Computed values

crystal	symmetry	system	method	remark	result
ordered In0.5Ga0.5Se0.5Te0.5	P3m1	2D sheet, layer number N = 1	PBE+D3(BJ)	-	cleavage energy E_cl 0.2 J m-2
CoNiAl5 (0 1 0) surface	Cm	5.6 Å thick layer	DFT-r2SCAN	-	calculated E_g 0.0 eV
TaTi3Ge2Si6	C2	-	DFT-r2SCAN	-	calculated E_g 0.0 eV
CaMg2I6	C2/m	2D sheet, layer number N = 1	PBE+D3(BJ)	-	enthalpy of formation -1.5 eV/atom
HfOS	P213	(001) surface, 5.7 Å film	DFT-PBEsol	-	EA 3.2 eV
K4Na4AsPCl2	Pm	neutral Cl-site vacancy (site 2 of 2), 24 atoms/cell	DFT-PBEsol	-	mean outward relaxation of the nearest neighbours around the defect 0.053 angstrom; largest host-atom relaxation distance 0.105 angstrom
ordered Mg0.5Zn0.5O (1 0 0) surface	Pmn21	6.5 Å thick layer	DFT-PBEsol	-	surface energy σ 1.2 J m-2
AlInO3	P63/mmc	Ti on the Al site, 1/8 substitution	DFT-PBE	doubtful	net μ_spin per cell 0.441 μ_B; largest local spin magnetic moment μ_spin 0.374 μ_B